Q: What does r2SCAN+rVV10 give for Ba2GeS5 (Cm)?
A: The C11 is 56.1 GPa, the C12 is 25.1 GPa, the C13 is 25.5 GPa, the C22 is 79.6 GPa, the C23 is 13.9 GPa and the C33 is 64.4 GPa.

Q: What does DFT-r2SCAN give for Sr3N2 (Ia-3)?
A: The energy above the convex hull is 20 meV per atom, the atomisation energy per atom is 3.65 eV/atom and the calculated density is 4.20 g/cm³.

Task: estimate the r2SCAN+U result for Mg2NiNb2O8 (C2/c).
Answer: calculated band-gap energy 3.49 eV

Task: estimate the DFT-r2SCAN result for intermetallic LaPt2Zn (Pmmn, orthorhombic).
Answer: average Bader charge of La 1.67 e, average Bader charge of Pt -1.05 e and average Bader charge of Zn 0.43 e

Task: estimate the DFT-r2SCAN result for intermetallic Hf3PdCu2Al3 (P-62m, hexagonal).
Answer: distance between the nearest copper and aluminum atoms 2.49 Å, distance between the nearest palladium and aluminum atoms 2.59 Å and distance between the nearest hafnium and palladium atoms 2.76 Å

Task: estimate the DFT-r2SCAN result for the lanthanum zinc germanide LaZn2Ge (P4/mmm, tetragonal).
Answer: bandwidth of hyperbolic dispersion 0.00 eV and mean imaginary part of the interband dielectric function from 800 to 2500 nm 43

Q: What does DFT-r2SCAN give for NaCs2IF6 (P-1, triclinic)?
A: The distance between the nearest iodine and fluorine atoms is 2.03 Å, the distance between the nearest sodium and fluorine atoms is 2.24 Å and the distance between the nearest cesium and fluorine atoms is 2.98 Å.

Q: What does r2SCAN+rVV10 give for C22H32CdN12O10 (P-1, triclinic)?
A: The energy separation between the two highest valence bands is 0.00 eV.

Task: estimate the DFT-r2SCAN result for intermetallic Ti2NiPtGa2 (P-6m2, hexagonal).
Answer: 4s orbital population per Ga atom (occupied states) 1.2, occupied Ga 4s band center relative to the Fermi level -7.32 eV, 4p orbital population per Ga atom (occupied states) 2.6 and occupied Ga 4p band center relative to the Fermi level -3.42 eV

Q: What does DFT-r2SCAN give for the lanthanum rhodium palladium boride La2Rh2Pd4B (P4/mmm, tetragonal)?
A: The imaginary part of the interband dielectric function at 0.5 eV is 19, the imaginary part of the interband dielectric function at 0.75 eV is 13, the imaginary part of the interband dielectric function at 1 eV is 6.7, the imaginary part of the interband dielectric function at 1.25 eV is 4.7, the imaginary part of the interband dielectric function at 1.5 eV is 10 and the imaginary part of the interband dielectric function at 2 eV is 28.

Task: estimate the DFT-r2SCAN result for intermetallic V5Co8 (R-3m, rhombohedral).
Answer: net magnetic moment μ 0.75 Bohr magnetons per atom

Q: What does DFT-r2SCAN give for Sc2Rh3In (P-3m1)?
A: The imaginary part of the interband dielectric function at 0.5 eV is 78, the imaginary part of the interband dielectric function at 0.75 eV is 74, the imaginary part of the interband dielectric function at 1 eV is 49, the imaginary part of the interband dielectric function at 1.25 eV is 35, the imaginary part of the interband dielectric function at 1.5 eV is 21 and the imaginary part of the interband dielectric function at 2 eV is 13.

Q: What does r2SCAN+rVV10 shifted to the HSE06 gap give for AgPaCl6 (C2/m)?
A: The refractive index for 589 nm light polarised parallel to the b-axis is 1.93, the 589 nm refractive index for polarization 30° off the c-axis is 2.02 and the refractive index at 589 nm in a direction 50° from the a axis is 2.06.

Task: estimate the r2SCAN+rVV10 result for FrCmTe4 (P4/nbm, tetragonal).
Answer: principal EFG component V_zz at the Fr site -16.4 ×10²¹ V/m², francium electric field gradient (EFG) asymmetry parameter 0.00, principal EFG component V_zz at the Te site 72.2 ×10²¹ V/m² and tellurium electric field gradient (EFG) asymmetry parameter 0.18

Task: estimate the r2SCAN+rVV10 result for K2HfCl6 (P21/c).
Answer: average atomic basin volume of potassium from Bader analysis 21.2 Å³, average atomic basin volume of hafnium from Bader analysis 11.3 Å³ and average atomic basin volume of chlorine from Bader analysis 32.0 Å³

Task: estimate the DFT-r2SCAN result for intermetallic InSn4Bi (C2/m, monoclinic).
Answer: In-5s N(E_F) per eV per In atom 0.12, In-5p N(E_F) per eV per In atom 0.29, Sn-5s N(E_F) per eV per Sn atom 0.077, Sn-5p N(E_F) per eV per Sn atom 0.39, Bi-6s N(E_F) per eV per Bi atom 0.036 and Bi-6p N(E_F) per eV per Bi atom 0.55